Simulation summary

[r²SCAN+rVV10] a free-standing (001) film of 12 cation layers cut from polar orthorhombic (Pca21) HfO2, polar axis c, with 2 H2O taken up on each face and 1 × (H⁺ taken off on the positive face and H⁺ added on the negative face) per 26 Å² cell (remark: not checked against measurements): mean Bader charge of the cations in cation layer 7 from the face the polarization points toward = 2.66 e, mean Bader charge of the cations in cation layer 8 from the face the polarization points toward = 2.66 e, mean Bader charge of the cations in cation layer 9 from the face the polarization points toward = 2.66 e, mean Bader charge of the cations in cation layer 10 from the face the polarization points toward = 2.66 e, mean Bader charge of the cations in cation layer 11 from the face the polarization points toward = 2.66 e, mean Bader charge of the cations in cation layer 12 from the face the polarization points toward = 2.67 e
[r²SCAN+rVV10] substrate-free Hf0.5Zr0.5O2 film 8 cation layers thick, cut parallel to the (011) plane of the monoclinic P21/c crystal, Hf and Zr alternating plane by plane, 1 surface O swapped one-for-one for NH on each side of a cell of area 38 Å² (remark: not checked against measurements; sensitive to the arrangement of H): mean cation q_Bader (cation layer 7 from the higher-E_vac face) = 2.64 e, mean cation q_Bader (cation layer 8 from the higher-E_vac face) = 2.56 e